Calculated properties

Crystal & Space group & Case & Method & Remark & Result \\
\hline
YHfCu$_4$ (101) & P4/mmm & 9.3 Å film & r2SCAN+SOC & - & DOS within ~0.2 eV of E$_F$ 0.735 states/eV per atom \\
CoNi$_2$Ga$_6$ (10$\bar{1}$0) & P$\bar{3}$m1 & 10.4 Å film & r²SCAN & - & DOS within ~0.2 eV of E$_F$ 0.521 states/eV per atom \\
SrAu$_5$Zn (100) & I$\bar{4}$m2 & 7.1 Å film & r²SCAN & doubtful & DOS within ~0.2 eV of E$_F$ 0.234 states/eV per atom \\
Ca$_5$Zn$_4$Ga (101) & P4/mmm & 14.2 Å film & HSE & - & DOS within ~0.2 eV of E$_F$ 0.515 states/eV per atom \\
Ti$_3$MoC$_4$ (010) & C2/m & 7.6 Å film & r2SCAN+D3(BJ) & - & DOS within ~0.2 eV of E$_F$ 0.345 states/eV per atom \\
Ca$_2$MnBiO$_6$ (010) & C2/m & 8.3 Å film & GGA-PBEsol & not the ground state & DOS within ~0.2 eV of E$_F$ 0.281 states/eV per atom; electron spin polarization in an energy window around E$_F$ 63.82 %; maximum atom-resolved spin moment 2.590 μB \\
ZrNbGa (100) & I4/mmm & 7.6 Å film & GGA-PBEsol & - & DOS within ~0.2 eV of E$_F$ 1.026 states/eV per atom \\
Ti4C & R-3m & (10-11) surface, 10.3 Å film & r²SCAN & - & DOS within ~0.2 eV of E$_F$ 0.969 states/eV per atom \\
YFeGe$_2$ (11$\bar{2}$0) & R$\bar{3}$m & 8.0 Å film & HSE & not the ground state & DOS within ~0.2 eV of E$_F$ 0.237 states/eV per atom; electron spin polarization in an energy window around E$_F$ -20.02 %; maximum atom-resolved spin moment 2.917 μB \\
Y$_3$NiCu$_2$Al$_3$ & P$\bar{6}$2m & - & r²SCAN & - & DOS within ~0.2 eV of E$_F$ 0.711 states/eV per atom \\
In$_6$N$_3$PAs$_2$ (10$\bar{1}$0) & P31m & 17.3 Å film & N12 & - & DOS within ~0.2 eV of E$_F$ 0.063 states/eV per atom \\
Pt2CuIn4 & R-3m & (11-20) surface, 8.6 Å film & HSE & - & DOS within ~0.2 eV of E$_F$ 0.373 states/eV per atom \\
ScCoFeGe$_2$ (100) & I$\bar{4}$m2 & 3.9 Å film & HSE & - & DOS within ~0.2 eV of E$_F$ 0.329 states/eV per atom; electron spin polarization in an energy window around E$_F$ 33.25 %; maximum atom-resolved spin moment 2.877 μB \\
MgCuSb & P63mc & (10-10) surface, 3.7 Å film & r²SCAN & - & DOS within ~0.2 eV of E$_F$ 0.234 states/eV per atom \\
VMo$_4$Ge$_3$ (101) & I4/mcm & 6.5 Å film & HSE & - & DOS within ~0.2 eV of E$_F$ 0.414 states/eV per atom \\
La$_2$Ni$_2$Sn (100) & P4/mbm & 11.2 Å film & HSE12 & - & DOS within ~0.2 eV of E$_F$ 0.394 states/eV per atom \\